gas-phase dissociative ionization e⁻ + SiMe2Br2 → SiMeBr2 + CH3⁺ + 2 e⁻ by CCSD(T)//ωB97X-D3(BJ) (remark: not checked against measurements) -> reaction threshold energy from thermochemistry at 0 K 13.71 eV
wurtzite AlN with Zn on 8.33% of the cation sites and Si on 8.33% of the cation sites, (0001) film at +2% biaxial strain, one quasi-random Al40Zn4Si4N48 cell, single domain by GGA-PBEsol (remark: not checked against measurements) -> e33 piezoelectric coefficient 1.90 C/m², e31 piezoelectric coefficient -0.49 C/m², e15 piezoelectric coefficient -0.21 C/m², piezoelectric modulus e31,f of a laterally clamped film -1.16 C/m²